Computed values

1. tetragonal BiOI (P4/nmm), sheet, 2 layers: rev-vdW-DF2 VBM depth below vacuum 6.45 eV